Q: What does MGGAC give for Rb2InBiI6 (space group Fm-3m)?
A: The strong-absorption onset (α = 10 μm⁻¹) is 1.558 eV, the optical reflectivity at a wavelength of 589 nm is 30.75 %, the n(589 nm) is 2.640, the optical extinction coefficient at a wavelength of 589 nm is 1.414, the n(193 nm) is 1.837 and the optical extinction coefficient at a wavelength of 193 nm is 0.492.

Q: What does GW (G₀W₀@r²SCAN) give for LaScAl2O6 (space group P-3m1, no. 164)?
A: The strong-absorption onset (α = 10 μm⁻¹) is 6.200 eV, the optical reflectivity at a wavelength of 589 nm is 10.32 %, the n(589 nm) is 1.946, the optical extinction coefficient at a wavelength of 589 nm is 0.000, the n(193 nm) is 2.477 and the optical extinction coefficient at a wavelength of 193 nm is 0.247.